Simulation summary

At the ωB97X-D3(BJ) level, the transition state of the gas-phase ligand metathesis of RhH(CO)4 with SiH2Cl2 yielding RhCl(CO)4 and SiH3Cl (S = 0 pathway) shows a Si-H distance (forming bond) of 1.49 Å and a Si-H Mayer bond order (forming bond) of 0.81.
According to B3LYP-D4/C-PCM, the intermediate in the aqueous cleavage of the Si-H bond of Si(GeH3)2(SiH3)-H (a cluster model of SiGe) by HF (3 further explicit waters, etchant at 1 mol/L, associative path; at this point: adduct) has a Si-H distance (bond to the leaving group) of 1.489 Å, a Si-F distance (new bond) of 1.879 Å and an angle between the new bond and the bond to the leaving group of 87 degrees.
According to ωB97X-D3(BJ), gaseous SiH2Et⁻ (singlet, anion of: ethyldihydridosilicon) has a Si-H distance (center to ligand) of 1.545 Å, a Si-C distance (center to ligand) of 1.956 Å, a C-Si-H angle of 97 degrees and a H-Si-H angle of 95 degrees.
According to ωB97X-D3(BJ), the gas-phase reaction between SiH2Cl2 and SiCl2 yielding the insertion product SiHCl2SiHCl2 has a Si-H distance (reacting bond in the first reactant) of 1.47 Å, a Si-H Mayer bond order (reacting bond in the first reactant) of 0.94 and a Hirshfeld charge on the Si in the first reactant of 0.35 e.
According to B3LYP-D4/C-PCM, the second transition state in the aqueous oxidation of the Si-H bond of Si(AsH2)(SiH3)(OH)-H (a cluster model of silicon with arsenic) by HO2⁻ (3 further explicit waters, etchant at 1 mol/L, multistep oxidation; at this point: H-O forms, Si-H breaks and O-O breaks) has a Si-H distance (bond to the leaving group) of 1.575 Å and a magnitude of the imaginary frequency of 645 cm-1.
At the B3LYP-D4/C-PCM level, the intermediate in the aqueous oxidation of the Si-H bond of Si(SiH3)(PH2)(OH)-H (a cluster model of silicon with phosphorus) by peracetic acid (3 further explicit waters, etchant at 1 mol/L, multistep oxidation; at this point: adduct) shows a Si-H distance (bond to the leaving group) of 1.493 Å.
According to B3LYP-D4/C-PCM, the second transition state in the aqueous oxidation of the Si-H bond of Si(GeH3)2(OH)-H (a cluster model of SiGe) by HO2⁻ (3 further explicit waters, etchant at 1 mol/L, multistep oxidation; at this point: H-O forms, Si-H breaks, O-O breaks and H transfer) has a Si-H distance (bond to the leaving group) of 1.637 Å and a magnitude of the imaginary frequency of 696 cm-1.
According to ωB97X-D3(BJ), the gas-phase oxidative addition Ni(CO)3 + SiH4 → NiH(SiH3)(CO)3 (remark: a species has a lower, rearranged form) has a Si-H distance (broken bond, in the product) of 3.78 Å, a Si-H Mayer bond order (broken bond, in the product) of 0.10, a Ni-Si distance (new bond in the product) of 2.29 Å, a Ni-Si Mayer bond order (new bond in the product) of 0.73, a Ni-H distance (new bond in the product) of 1.49 Å and a Ni-H Mayer bond order (new bond in the product) of 0.70.
According to B3LYP-D4/C-PCM, the first transition state in the aqueous oxidation of the Si-H bond of Si(SiH3)(OH)2-H (a cluster model of silicon) by peracetic acid (3 further explicit waters, etchant at 1 mol/L, multistep oxidation; at this point: Si-O forms and 3 H transfers) has a Si-H distance (bond to the leaving group) of 1.492 Å, a magnitude of the imaginary frequency of 533 cm-1, a Si-O distance (forming bond) of 2.014 Å and an angle between the forming bond and the bond to the leaving group of 75 degrees.
At the ωB97X-D3(BJ) level, gaseous SiH2(NsBu2)⁺ (singlet, cation of: (di-sec-butylamido)dihydridosilicon) shows a Si-H distance (center to ligand) of 1.465 Å, a Si-N distance of 1.636 Å, a H-Si-H angle of 120 degrees, a smallest H-Si-N angle of 117 degrees and a largest H-Si-N angle of 123 degrees.
According to ωB97X-D3(BJ), the transition state on the gas-phase abstraction pathway from SiH(CH3)3 + H to Si(CH3)3 + H2 (on the S = 1/2 spin surface) has a Si-H distance (breaking bond) of 1.63 Å, a Si-H Mayer bond order (breaking bond) of 0.70, a H-H distance (forming bond) of 1.12 Å and a H-H Mayer bond order (forming bond) of 0.22.
At the B3LYP-D4/C-PCM level, the intermediate in the aqueous cleavage of the Si-H bond of SiH(GeH3)F-H (a cluster model of SiGe) by F⁻ (3 further explicit waters, etchant at 1 mol/L, associative path; at this point: adduct) shows a Si-H distance (bond to the leaving group) of 1.486 Å.
According to ωB97X-D3(BJ), the gas-phase protolysis SiHCl3 + (CH3)2NNH2 → SiCl3NHN(CH3)2 + H2 has a Si-H distance (reacting bond in the first reactant) of 1.47 Å, a Si-H Mayer bond order (reacting bond in the first reactant) of 0.94, a Hirshfeld charge on the Si in the first reactant of 0.35 e, a H-N distance (reacting bond in the second reactant) of 1.01 Å and a H-N Mayer bond order (reacting bond in the second reactant) of 0.99.
According to ωB97X-D3(BJ), gaseous SiH2(NCMe)⁺ (doublet, cation of: (acetonitrile)dihydridosilicon) has a Si-H distance (center to ligand) of 1.474 Å, a Si-N distance of 1.823 Å, a H-Si-H angle of 118 degrees and a H-Si-N angle of 103 degrees.
At the ωB97X-D3(BJ) level, gaseous SiH2Ph (name: dihydrido(phenyl)silicon) shows a Si-H distance (center to ligand) of 1.489 Å, a Si-C distance (center to ligand) of 1.853 Å, a C-Si-H angle of 111 degrees and a H-Si-H angle of 111 degrees.
At the B3LYP-D4/C-PCM level, the third transition state in the aqueous cleavage of the Si-H bond of SiH2F-H by water (3 further explicit waters, in pure water, associative path; at this point: Si-H breaks and H transfer) shows a Si-H distance (bond to the leaving group) of 1.713 Å and a magnitude of the imaginary frequency of 995 cm-1.